Computed values

We ran r2SCAN+rVV10 on a two-layer MoSe₂/MoSSe heterostack (bottom to top: MoSe₂, then S-Mo-Se, on sites AbA BaB) (site order bottom to top, uppercase = anion, coherently strained layers) (remark: not checked against measurements) and found that its valence band maximum relative to the vacuum above (at Γ) is -4.834 eV, its share of the valence band maximum on layer 1 from the bottom is 58 %, its share of the valence band maximum on layer 2 from the bottom is 42 %, its conduction band minimum relative to the vacuum above (at K) is -3.991 eV, its share of the conduction band minimum on layer 1 from the bottom is 0.00 % and its share of the conduction band minimum on layer 2 from the bottom is 100 %. We ran optB88-vdW//rev-vdW-DF2 on the reaction Ir(EtCp)(chd)(g) + 69/2 H2O2(g) → Ir(s) + 13 CO2(g) + 43 H2O(g) (chd: 1,3-cyclohexadiene) (remark: this method missed its lab check, putting depositions too far uphill) and found that its electronic reaction energy is -107.00 eV, its reaction free energy with each gas at 1 bar (200 °C) is -121.06 eV, its reaction free energy with each gas at 1 bar (300 °C) is -123.83 eV and its reaction free energy with each gas at 1 bar (400 °C) is -126.54 eV.